DFT results

When a neutral vacant Sn site in stannite-type CdCu2SnTe4 (Sn-rich) is calculated with r²SCAN+rVV10 (remark: ends as Cu on Sn's site, 4.4 Å from a vacancy of Cu), the defect formation energy is 1.38 eV.

We ran r²SCAN+rVV10 on SrSb [P63/mmc] and found that its daylight through a 10 nm film is 56 %.

We ran HSE06 hybrid DFT on P on Ge's site next to Y on Ge's site in α-quartz GeO2 [P3121] (remark: the host may rearrange around P_Ge–Y_Ge(-2); at or just beyond a band edge in HSE06) and found that its transition level above valence band (0/-2) is 5.58 eV and its transition level below conduction band (0/-2) is -0.03 eV.

When the 193Ir Mössbauer spectrum of CaIrZnSi2 [I-4m2] is calculated with r2SCAN meta-GGA, the quadrupole splitting (Ir) is -1.87 mm/s, the field gradient Vzz (Ir) is -12.1 ×10²¹ V/m² and the field gradient's asymmetry (Ir) is 0.00.

We ran r²SCAN + SOC on FeRh2Ti3 [Cmmm] and found that its magnetic anisotropy constant is 0.10 MJ/m³ and its magnetic anisotropy energy is 0.055 meV per magnetic atom.

We ran r²SCAN + SOC on MgMnSb [Pnma] and found that its orbital moments (spins along a, Mn) is 0.028 μB and its orbital moments (spins along c, Mn) is 0.032 μB.

When SrB12H12 [P31c] (at 600 K) is calculated with r2SCAN meta-GGA, the lattice thermal conductivity is 0.91 W/(m K), the isotopically pure lattice thermal conductivity is 0.92 W/(m K), the lattice thermal conductivity in 100 nm grains is 0.83 W/(m K), the lattice thermal diffusivity is 0.33 mm²/s and the heat capacity weighted anharmonic linewidth percent of frequency is 2.0.

When ZnFe2(AsO4)2(OH)2 [P21/c] is calculated with r²SCAN + SOC, the orbital moments (spins along [0.96 0 1], Fe) is 0.015 μB and the orbital moments (spins along a, Fe) is 0.014 μB.

We ran r2SCAN meta-GGA on AuCaO6Se2 [C2/c] and found that its quadrupole coupling size (Au) is 264 MHz and its highest NQR line (Au) is 138 MHz.

When a F atom occupying an O lattice site in Nb2O9Sr4 [P6_3/m] (site 6h at 0.45 0.04 0.25, in the growth that favours it most) is calculated with r²SCAN with HSE06 band edges, the formation energy with Fermi level in mid gap is -0.42 eV.

We ran r²SCAN with HSE06 band edges on a Li atom occupying a Mg lattice site in ordered Mg0.5Zn0.5O [R-3m] (in the growth that favours it most) (remark: further charges may be stable) and found that its formation energy with Fermi level in mid gap is -0.26 eV.

When AuCu3 in contact with InGaAs2(001) is calculated with r²SCAN with HSE06 band edges (remark: this method failed its lab check), the electron barrier is 0.09 eV and the hole barrier is 0.43 eV.

We ran r²SCAN with HSE06 band edges on an O atom occupying a N lattice site in GaLa2N3 [C2/c] (site 8f at 0.17 0.32 0.37, in equilibrium with the phases into which the crystal would decompose) and found that its formation energy with Fermi level in mid gap is 0.24 eV.

When a S atom occupying an O lattice site in Li4O5W [P-1] (site 2i at 0.17 0.81 0.57, in the growth that favours it most) is calculated with r²SCAN with HSE06 band edges (remark: further charges may be stable), the formation energy with Fermi level at valence band top (charge +1) is 0.12 eV.

We ran r2SCAN meta-GGA on the 197Au Mössbauer spectrum of Pt8AuB5 [C2/m] and found that its quadrupole splitting (Au) is -1.71 mm/s, its field gradient Vzz (Au) is -15.7 ×10²¹ V/m² and its field gradient's asymmetry (Au) is 0.42.

When Ca5Cu2Ir2O12 [P1] is calculated with r2SCAN meta-GGA, the net spin moment (with spin-orbit coupling) is 0.11 μB per formula unit.

When barium in contact with gallium phosphide (100) is calculated with r2SCAN meta-GGA, the interface energy is -1.33 J/m².

We ran r2SCAN meta-GGA on C3ReY3 [Cmcm] and found that its nearest neighbours (Re–C) is 1.92 Å and its nearest neighbours (Y–C) is 2.44 Å.

We ran HSE06 + SOC on the Al0.0625Ga0.9375N–In0.25Al0.75N heterointerface, pseudomorphic on GaN(10−10) and found that its electron barrier from the first layer into the second is -0.067 eV and its calculated second layer's gap is 3.526 eV.

When PtSc2Si [P2_1/m] is calculated with r2SCAN meta-GGA, the field gradient Vzz (Pt) is 41.8 ×10²¹ V/m² and the field gradient's asymmetry (Pt) is 0.14.

We ran r2SCAN meta-GGA on Al3ScY5 [P-62m] and found that its magnetisation is 0.13 T and its spin polarisation at Fermi level is 48 %.

We ran r²SCAN + SOC on CCo2FeIn [P4/mmm] and found that its orbital moments (spins along c, Fe) is 0.064 μB, its orbital moments (spins along c, Co) is 0.029 μB, its orbital moments (spins along c, In) is -0.002 μB, its orbital moments (spins along a, Fe) is 0.025 μB and its orbital moments (spins along a, In) is -0.002 μB.

When Y2RuPt3Ge4 [P-4m2] is calculated with r2SCAN meta-GGA, the field gradient Vzz (Ru) is -2.17 ×10²¹ V/m², the quadrupole coupling size (Ru) is 24.2 MHz and the highest NQR line (Ru) is 7.25 MHz.

We ran HSE06 + SOC on n-type conduction in As2Ge2Te5 [P-3m1] and found that its Seebeck coefficient at 900 K (doping 1e+18 per cm³) is -61 μV/K.